Ru3Ti5, slab model of the (110) surface, about 9 Å thick; HSE06; work function Φ: 4.4 eV
Al2NbPd9 (P4/mmm, tetragonal), neutral vacancy on the Pd sublattice (site 2 of 4), 48-atom cell; HSE06; density of states within about 0.4 eV of the Fermi energy: 0.235 states/eV per atom